Q: What does DFT (r2SCAN) give for Cd_In in bcc indium metal (substituted fraction x = 1/32)?
A: The lattice constant a is 3.758 Å, the mean distance from the doped site to its 8 nearest neighbours is 3.204 Å and the change in volume per atom is -0.351 %.

Q: What does HSEsol give for the (11-20) surface of PbSnSe2 [R-3m] (8.5 Å film)?
A: The computed smallest direct gap is 1.263 eV.

Task: estimate the DFT-PBE result for Ge2Li2NbO10Ta [P2_1/m].
Answer: density 4.879 g/cm³, mean distance to the nearest neighbour 1.817 Å, lattice constant a 7.636 Å, lattice constant b 6.782 Å, lattice constant c 7.794 Å and β of the conventional cell 90.01 °

Task: estimate the DFT-PBEsol result for W_Ta in C2TaZr [R-3m] (6.25% W doping) (remark: doubtful).
Answer: density of states within about 0.4 eV of the Fermi level 0.306 states/eV per atom

Task: estimate the r²SCAN+rVV10 result for a sheet of Janus SnSSe [P3m1] (2 layers).
Answer: hole mass (harmonic mean over directions) 0.411 m_e

Task: estimate the mBJ result for Ba2HfO6Zr [P4/mmm] (remark: doubtful).
Answer: hole mass (harmonic mean over directions) 1.441 m_e

Task: estimate the DFT-PBEsol result for V_O^{0} in lanthanum oxyselenide [C2/m] ((10-10) biaxial strain ε = +1%, 30-atom cell, relative to the pure elements).
Answer: formation energy 6.3 eV

Task: estimate the DFT-PBEsol result for the (010) surface plane of GeS2Sn [Cm] (7.8 Å thin film).
Answer: electron affinity 3.8 eV